Within r2SCAN meta-GGA, a Ni substitutional on In in cubic In₂O₃ (6-coordinate In site, mean In–O bond length 2.18 Å, spin-only moments 1 μB (charge 0) and 2 μB (charge -1)) (remark: such barriers missed their lab check, and real ones can be far lower) is found to have a height of the crossing point above the initial-state minimum in the configuration coordinate diagram, electron capture at q = 0 of 0.09 eV and an Eb (Marcus), electron capture, q = 0 of 0.08 eV.
Within HSE06 on r²SCAN geometries, an O atom (bonded to 1 In, 1 Ga and 1 Zn at 1.82 to 2.21 Å) in amorphous oxide with a metal composition of In:Ga:Zn = 1:1:2 (pristine, quenched model 6) (remark: such values missed their lab check; a learned potential made the glass) is found to have a C_Q (e²qQ/h) of ¹⁷O of 5.15 MHz.